When In2Ni9Ta [P4/mmm, #123] is calculated with r2SCAN meta-GGA, the average Bader charge of Ta is 1.35 e, the average Bader charge of Ni is -0.27 e and the average Bader charge of In is 0.54 e. We ran r2SCAN meta-GGA on Ga2LaPd2Y [P-3m1, #164] and found that its La 5d PDOS at E_F (states/eV/La atom) is 0.89, its La 4f PDOS at E_F (states/eV/La atom) is 0.14, its Y 4d PDOS at E_F (states/eV/Y atom) is 0.81, its Pd 4d PDOS at E_F (states/eV/Pd atom) is 0.25, its Ga 4s PDOS at E_F (states/eV/Ga atom) is 0.025 and its Ga 4p PDOS at E_F (states/eV/Ga atom) is 1.12. When HfNi4Zn [F-43m, #216] is calculated with r2SCAN meta-GGA, the D(E_F) is 0.69 per eV per atom. We ran r2SCAN meta-GGA on CaLa3Si8 [P-4m2, #115] (remark: metallic, and in good metals electrons carry most of the heat) and found that its Pugh ratio (K/G) is 1.76, its longitudinal wave speed c_L is 5.55 km/s, its speed of sound (transverse waves) is 3.16 km/s, its mean acoustic wave velocity is 3.51 km/s, its Debye temperature θ_D is 375 K and its amorphous limit of the lattice thermal conductivity is 0.85 W/(m·K). When Ga4Rh2Sr3 [C2/m, #12] is calculated with r2SCAN meta-GGA, the Sr 4d PDOS at E_F (states/eV/Sr atom) is 0.40, the Rh 4d PDOS at E_F (states/eV/Rh atom) is 0.49, the Ga 4s PDOS at E_F (states/eV/Ga atom) is 0.046 and the Ga 4p PDOS at E_F (states/eV/Ga atom) is 0.58. When Sc2Se3 [Immm, #71] is calculated with r2SCAN meta-GGA, the a-axis hole mass m_h,a is 0.19 m0, the m*_h,b is 0.55 m0 and the effective hole mass along the crystallographic c axis is 0.67 m0. We ran r2SCAN meta-GGA on Ce3N6NdY2 [C2/m, #12] and found that its E_form is -1.8 eV/atom. We ran r2SCAN+U+rVV10 on TiVCl6 [P-31m] and found that its net spin moment is 0.0 μB per atom.